triclinic MnVP2O8F2 (P-1)
functional: r2SCAN+U
energy above the ground-state hull: 18 meV atom⁻¹
crystallographic density D_x: 3.33 g/cm^3

Mg5TaPt6 (Cmmm)
functional: r2SCAN
D(E_F) with spin-orbit interaction: 0.32 per eV per atom
cohesive energy with SOC: 4.73 eV per atom

cubic Cr4Mn3BaO12 (Im-3)
functional: HSE06
highest Mn on-site moment magnitude within atom-centered spheres: 3.40 μ_B
highest Cr on-site moment magnitude within atom-centered spheres: 2.35 μ_B

LaMgNiGe2 (P4/nmm)
functional: r2SCAN
remark: metallic, and in good metals electrons carry most of the heat
B/G: 1.56
longitudinal elastic wave velocity (v_l): 5.07 km/s
shear-wave speed c_s: 2.98 km/s
average sound speed v_avg: 3.30 km/s
Θ_D: 365 K
minimum lattice contribution to the thermal conductivity: 0.84 W/m-K